Simulation summary

Task: estimate the hybrid DFT (HSE06) result for SiSn (space group P-6m2) (external pressure of 3 GPa).
Answer: calculated bandgap energy 0.78 eV

Q: What does vdW-DF give for LuScTi4Co6 (space group I4/mmm)?
A: The calculated bandgap energy is 0.00 eV.